{"formula": "monoclinic GeLu₂O₅", "sg": "No. 15", "xc": "DFT-HSE06", "atomic volume [A^3/atom]": 13.8}
{"formula": "trigonal Ba₈Nb₄O₂₄Ti₃", "sg": "No. 164", "xc": "derived from a search for surface states (r2SCAN)", "remark": "the crystal distorts in a learned potential", "semi-local surface gap normalised to the bulk value, Eg,surf/Eg,bulk [%]": 99}
{"formula": "orthorhombic In₂S₄Sr(001) surface", "sg": "No. 74", "xc": "DFT-r2SCAN", "remark": "may be polar", "E_surf [J m-2]": 0.61}
{"formula": "cubic HgIn₄Te₃", "sg": "No. 215", "case": "V_In⁰ center, In-rich", "xc": "r2SCAN+rVV10", "E_form [eV]": 0.63}